Within GFN1-xTB (tight binding), NbWS3Se in P3m1 (-2% uniaxial strain along [11-20]) is found to have a theoretical bandgap of 0.00 eV. Within PBEsol, Si2 Ta1 Ti1 in P2_1/m, no. 11 is found to have a N(E) within ~0.2 eV of EF of 0.530 states/eV per atom. Within r2SCAN, C2 Si1 Ti1 in P3m1, no. 156 (biaxially strained by -1% in the (0001) plane) (remark: doubtful) is found to have an average electron effective mass of 0.96 m_0. Within WC, SrPbSn2O6 in I-42m is found to have an orientationally averaged effective hole mass (harmonic average) of 1.361 m_0. Within PBEsol+D3(BJ), S5 Se3 Sn4 in P3m1, no. 156 is found to have an average electron effective mass of 0.31 m_0. Within PBEsol, Cr1 Mo1 N5 Nb3 in P3m1, no. 156 (under 6 GPa) is found to have a theoretical bandgap of 0.00 eV. Within MEAM (force field), Al2 Ni3 Ti3 in Pm, no. 6 is found to have a GH of 62.42 GPa and a Hill-averaged Young's modulus of 163.5 GPa. Within r2SCAN, Co3 F8 Zn1 in P2/m, no. 10 is found to have a maximum local spin moment of 2.705 Bohr magnetons. Within HSE06, Al1 B1 N2 in P-6m2, no. 187 (under 1 GPa) is found to have a theoretical bandgap of 3.51 eV. TiAl2N3 in Pmmn was studied in PBEsol, where its lattice constant a equals 2.887 Å, its lattice constant b equals 4.096 Å, its cell parameter along the c axis equals 8.789 Å, its density equals 4.596 g/cc and its average nearest-neighbor distance ⟨dNN⟩ equals 2.021 Å. An atomically thin sheet of Se3 Te1 W2 (in-plane strain: +0.8%, biaxial) was studied in HSE06 (remark: doubtful), where its EA equals 3.35 eV. Within PBEsol, B1 N4 Sb2 Y1 in Cm, no. 8 (under 6 GPa) is found to have a theoretical minimum direct band gap of 0.628 eV.